Computed values

crystal  space group  theory  remark  net spin moment [μB per atom]
cubic double perovskite Sr2MnWO6  Fm-3m, no. 225  r2SCAN+U  -  0.00
Ti3W3P2  Fmm2, no. 42  PBE  -  0.00
NaScTe2  R-3m, no. 166  r2SCAN+rVV10  -  0.00
C14 Laves phase ZrRu2  -  r2SCAN  -  0.00
KCuPdF6  Pmmm, no. 47  r2SCAN  -  0.00
VFe2B2  Amm2  r2SCAN  the magnetic order is undecided  0.00
RbGd2F7  Aem2, no. 39  PBE  -  1.40
A15 V3Sn  -  PBE  -  0.00
HfMn3Rh4  Cmmm, no. 65  r2SCAN  -  1.70
Lu2HfRe5Al  R-3m, no. 166  r2SCAN  -  0.00
Gd2CO  R-3m  r2SCAN  -  3.50
PrCuSe2  P21/c, no. 14  r2SCANh  4f moments left out  0.00
K2Li3In3O7  P31m  r2SCAN  -  0.00
(NH4)2TcCl6  Fm-3m, no. 225  r2SCAN+rVV10  -  0.00
K3Cr4F12  R-3, no. 148  HSE06+D3  -  0.00
U5IrSb3  P63/mcm, no. 193  PBE  -  1.53
LiLuZnP2  P3m1, no. 156  r2SCAN  -  0.00
Ti4FeSi3  I4/mcm, no. 140  r2SCAN  -  0.00
Li2CuAsO4  Pmn21, no. 31  PBEsol  -  0.00
K2CaZrSe4  P2/c  r2SCAN+rVV10  -  0.00
Li3AlP2  I-42d, no. 122  LAK  -  0.00
HfW2O8  P2/c, no. 13  r2SCANh  -  0.00
NiAu(CN)3  P21/m  r2SCAN  -  0.00
PbFeO(BO3)  Pnma  HSE06  -  0.00